DFT results

According to r²SCAN, NaLi2PdAu2 (P4/mmm) has a ρ(300 K) for 8 nm × 8 nm wire from r2SCAN of 13.1 uOhm cm. At the r2SCAN+rVV10 level, ThRhBi intermetallic (#62) shows a magnetic moment of 0.00 μB per atom. At the r²SCAN level, LiYPt2 intermetallic (#225) shows a mean atomic volume of 17.9 Å^3/atom. According to r²SCAN, La4BiO9S3H (#6) has a mean atomic volume of 16.6 Å^3/atom. According to r²SCAN, Mg2Ni3Ge (R-3m) has a total solar absorptance of a smooth, flat surface of 37 %, a localized surface plasmon resonance quality factor −ε_1/ε_2 at 532 nm of 0.40, a reflectance (532 nm) of 53 %, a daylight transmittance at a film thickness of 10 nm of 32 %, a polarised reflectance contrast ΔR at 532 nm of 17 points and a second-highest principal plasma energy divided by the highest of 0.52. According to isotropic Eliashberg theory in PBEsol, Ta2NbRu intermetallic (#225) has a superconducting transition temperature from isotropic Eliashberg theory of 0.0 K. According to r²SCAN, ScHf3Ni2 (Fmm2) has a bandwidth of hyperbolic dispersion of 0.00 eV, a chroma C* of 4, a CIELAB lightness of 80, a colour coordinate a* of 3, a b* (yellowness/blueness) of 3 and a lowest plasma energy ħω_p over all polarisations of 2.89 eV. According to HSE, AgCdN3O6 (#146) has a calculated direct band gap of 4.43 eV. According to GGA-PBEsol, Nb2W intermetallic (#67) has a logarithmically averaged phonon energy ħω_log of 15.4 meV, a defect-free London length λ_L of 36 nm, a coherence length ξ of the defect-free superconductor of 63 nm, a Fermi-surface variation of the superconducting energy gap Δ of 57 % and a twice the first moment of the Eliashberg function α²F(ω) of 287 meV². At the r2SCAN+U level, stishovite-type beryllium fluoride (spin-restricted) shows an enthalpy of formation of -3.25 eV/atom. In the lab, BeF2 (phase not stated) shows a formation enthalpy of -3.548 eV/atom (298 K). According to GGA-PBEsol, Ca2ScN2 (P-3m1) has a magnetic moment of 0.00 μB per atom. According to r²SCAN, potassium dithioferrate (#15) has an enthalpy of formation of -1.04 eV/atom. According to r²SCAN, CaCN2 (R-3m) has a high-frequency dielectric constant of 3.20, a frequency of the softest optical mode at the Brillouin-zone center of 249 cm⁻¹, a top of the phonon spectrum at Γ with the LO–TO correction applied of 2221 cm⁻¹ and a mean wavenumber of the polar vibrational modes of 276 cm⁻¹. According to r²SCAN, thorium nitride chloride (#129) has a high-frequency dielectric constant of 5.50. According to HSE, K2HgSnTe4 (I-42m) has a calculated band-gap energy of 1.10 eV. At the r2SCAN, of the electrons alone, at long wavelengths level, Rb3NaF4 (rubidium sodium fluoride) (#166) shows a RI of 1.425 and a birefringence δ of 0.000. At the r²SCAN level, RaV2N4 (radium vanadium nitride) (#139) shows an enthalpy of formation of -1.08 eV/atom. At the r2SCAN+D4 level, tungsten dioxydiiodide (#44) shows a mean atomic volume of 24.8 Å^3/atom. At the HSE level, sodium dithiophosphate (#8) shows a calculated direct band gap of 5.20 eV. At the an independent-particle absorption spectrum (r2SCAN+rVV10, shifted to HSE06's gap) level, Hg3SiS2F6 (P-3m1) shows a birefringence Δn at 589 nm of 0.178, a real part of the complex refractive index at 589 nm of 2.01 and a calculated blueshift of the optical absorption onset from the electronic band gap of 0.42 eV. At the r²SCAN level, Al4CuAs3Se2 (#119) shows a magnetic moment of 0.00 μB per atom. According to GGA-PBEsol, beta-Bi2Pd has a phonon-limited resistivity along the most conductive direction at 300 K, including spin-orbit coupling of 52.37 uOhm cm, a ρ_max/ρ_min over crystal directions (SOC included) of 1.41, a phonon-limited resistivity at 77 K from the Ziman formula, including spin-orbit coupling of 13.73 uOhm cm, a temperature coefficient of resistivity (TCR) due to electron-phonon scattering at 300 K, including spin-orbit interaction of 0.337 % per K, a Drude relaxation time at 300 K with spin-orbit coupling of 3.3 fs and a plasma frequency (PBEsol+SOC) of 5.03 eV. According to r²SCAN, NbNaSiO5 (#9) has a ρ_calc of 3.80 g/cm³, a decomposition energy ΔE_d (compound minus competing phases) of -11 meV/atom and a crystal binding energy relative to isolated atoms of 6.15 eV/atom. According to r2SCAN with spin-orbit coupling, Ta2H (Cm) has an average band spin splitting at the Fermi energy calculated with r2SCAN of 35 meV.